* Ca2Co2O5 (Pbcm): r2SCAN+U spontaneous magnetization 0.22 T, electron spin polarisation at ε$_{F}$ -81 %
* Cr$_{2}$TaTe$_{6}$ (No. 12): r2SCAN+rVV10 spontaneous magnetization 0.26 T, electron spin polarisation at ε$_{F}$ 11 %
* Li2PbPuCl8 (P-1): r2SCAN+rVV10 spontaneous magnetization 0.14 T
* Ca$_{3}$RuO$_{6}$ (No. 14): DFT-r2SCAN spontaneous magnetization 0.18 T, electron spin polarisation at ε$_{F}$ 100 %